DFT results

## stannum indium sulfide [R3m]
r2SCAN meta-GGA results
remark: signs depend on the cell's orientation
piezoelectric modulus e$_{15}$: -0.08 C/m2
piezoelectric modulus e$_{22}$: 0.05 C/m2
piezoelectric modulus e$_{31}$: -0.13 C/m2
piezoelectric modulus e$_{33}$: 0.20 C/m2